Computed values

DFT-r2SCAN gives C1 Ge4 Si3 (P3m1) (remark: doubtful: it includes the strain energy of another functional's geometry) a formation energy per atom of 0.34 eV/atom.